First-principles data

- triclinic C34H26Co2N8O10 (P-1): r2SCAN+rVV10 shear modulus 8.7 GPa, Young's modulus 23.2 GPa, Poisson ratio 0.34, density 1.65 g/cm³, hydrostatic bulk modulus 12.3 GPa, universal anisotropy index 9.0